According to r2SCAN+SOC, Sc3Co2Ni [P4/mmm, #123] has a MCA constant of -0.060 MJ/m³ and a magneto-crystalline anisotropy energy E_MCA of -0.017 meV per magnetic atom. At the r²SCAN level, NbAgAu2 [P4/mmm, #123] shows an EFG Vzz (Au) of -3.81 ×10²¹ V/m², a quadrupole asymmetry parameter for gold of 0.00, a magnitude of the Au quadrupole coupling constant of 50.4 MHz and a highest Au NQR frequency of 25.2 MHz. At the r²SCAN level, Ta2RuPt6 [C2/m, #12] shows an EFG Vzz (Ta) of 4.75 ×10²¹ V/m². According to r2SCAN with HSE06 band edges, the Cl(O) defect in LiTaO3 [Pnma, #62] (Wyckoff 8d, x = 0.2, y = 0.6, z = 0.71, optimal growth conditions for forming this defect) (remark: further charges may be stable) has an E_form (EF at midgap) of 0.97 eV. According to r2SCAN+rVV10, the bismuth (0001)/yttrium fluoride (010) (β-YF3 type) interface has a metal–substrate distance of 2.86 angstrom. At the r²SCAN level, PdPt2Au8 [C2/m, #12] shows an EFG Vzz (Pt) of 2.31 ×10²¹ V/m² and a quadrupole asymmetry parameter for platinum of 0.85. At the r2SCAN+SOC level, Cr(PO4)F [C2/c] shows an orbital moment μL of Cr for spins parallel to [1 0 0.19] of -0.034 Bohr magnetons. According to r²SCAN, LaIrAuSn2 [P21/m, #11] has a magnitude of the Au quadrupole coupling constant of 87.2 MHz and a highest Au NQR frequency of 44.0 MHz. According to r2SCAN with HSE06 band edges, the Nb(W) defect in CaWO4 [I41/a, #88] (at the allowed chemical potentials that minimize its formation energy) (remark: further charges may be stable) has a formation energy E_f of the defect with charge 0 for a Fermi level at the top of the valence band of 1.68 eV and a formation energy E_f of the defect with charge -1 for a Fermi level at the top of the valence band of 3.16 eV. According to r2SCAN with HSE06 band edges, the Ag(i) defect in Ag2Ta4O11 [R-3c, #167] (at the chemical potentials of the host's decomposition phases) has a formation energy E_f of the defect with charge +1 for a Fermi level at the top of the valence band of -0.65 eV. At the r²SCAN level, Sc2NbCo2 [Immm] (remark: The state that began with all its spins parallel has moments of quite other sizes, and lies 1.9 meV per spin above this order in r2SCAN, which is far less than in the model. So its spins don't follow the model, and none of these values can be relied on) shows a mean spins by Hirshfeld partitioning (Co) of 0.55 μB. At the r²SCAN level, Ca2IrAl3 [R-3m] shows an EFG Vzz (Ir) of -0.92 ×10²¹ V/m² and a quadrupole asymmetry parameter for iridium of 0.00. At the HSE06+SOC level, Ruddlesden–Popper Cs2SnI2Cl2 shows an intrinsic a-axis thermopower at 900 K of 55 μV K⁻¹. At the r2SCAN+SOC level, Fe2CoNiN [P4/mmm, #123] shows a m_orb(Fe) for M ∥ c of 0.044 Bohr magnetons, a m_orb(Ni) for M ∥ c of 0.013 Bohr magnetons and an orbital moment of Fe for a-axis magnetisation of 0.048 Bohr magnetons. According to r2SCAN+rVV10, Ca4Au2Bi5 [P2/m] has an EFG Vzz (Au) of 30.5 ×10²¹ V/m², a quadrupole asymmetry parameter for gold of 0.59, a magnitude of the Au quadrupole coupling constant of 403 MHz and a highest Au NQR frequency of 213 MHz. At the r2SCAN+SOC level, alpha-V5As3 shows a MCA constant of 0.10 MJ/m³ and a magneto-crystalline anisotropy energy E_MCA of 0.018 meV per magnetic atom.